Calculated properties

According to r²SCAN+rVV10, the (0 0 1) surface of Ge1 In4 S3 in Pmmn, no. 59 (8.5 Å thin film) has a work function of 4.52 eV. At the DFT-PBEsol level, the (10-10) surface of Zr2V3Ru in P63/mmc (9.0 Å film) shows a work function of 3.69 eV. At the HSE12s level, the (1 1 0) surface of La2NiSn4 intermetallic in Amm2, no. 38 (6.4 Å thin film) shows a work function of 3.79 eV. According to DFT-PBEsol, the (11-20) surface of Co3NiAl3 intermetallic in R3m, no. 160 (6.6 Å thin film) has a work function of 4.30 eV. According to DFT-PBEsol, the (1 1 0) surface of Nb2MoCo intermetallic in P4/mmm, no. 123 (4.5 Å thin film) has a work function of 4.43 eV. According to r²SCAN+D3(BJ), the (0 0 1) surface of Mg2IrZn2 intermetallic in C2/c, no. 15 (9.9 Å thin film) has a work function of 3.96 eV. At the DFT-HSE06 level, a (110)-oriented film of Sr2MgAu intermetallic (slab thickness of about 8 Å, indexed in the ordered cell, Au atoms nearest the surface replaced with Ag) shows a work function of 2.57 eV. According to rev-vdW-DF2, the (101) surface of MgRu2Al3 in P4/mmm (11.7 Å film) has a work function of 4.19 eV. At the DFT-r2SCAN level, the (1 0 0) surface of Au8Ag3 intermetallic in C2/m, no. 12 (4.4 Å thin film) (remark: doubtful) shows a work function of 5.04 eV. According to DFT-r2SCAN, the (0 1 0) surface of Ba3Sr2Pt intermetallic in Immm, no. 71 (12.3 Å thin film) has a work function of 2.42 eV. According to DFT-PBEsol, the (1 0 1) surface of Nb5Ir4Pd intermetallic in P4/mmm, no. 123 (5.6 Å thin film) has a work function of 4.33 eV. According to HSE06+D3(BJ), a two-dimensional (2D) nanosheet of Nb1 Se1 Si1 in P4/nmm, no. 129 (1L) (remark: doubtful) has a work function of 4.59 eV. At the DFT-HSE06 level, the (1 1 0) surface of TiMo2 intermetallic in I4/mmm, no. 139 (11.0 Å thin film) shows a work function of 4.59 eV. At the DFT-HSE06 level, the (11-20) surface of PtBi2Se (platinum bismuth selenide) in R-3m, no. 166 (4.0 Å thin film) shows a work function of 4.35 eV. According to DFT-r2SCAN, the (010) surface of Sc2RuGeSi in C2/m (4.0 Å film) has a work function of 3.97 eV. According to DFT-r2SCAN, the (110) surface of AgCu7 in P4/mmm (7.4 Å film) has a work function of 4.46 eV.